Simulation summary

With HSE06, we obtain for an O vacancy with added S near the interface of SiO2 on Si3N4 (a-Si3N4 side of interface 1, d = 0.2 Å) (remark: one site in one model; shallow levels aren't counted) a stable charge across the gap of amorphous Si3N4 of 0.00 e.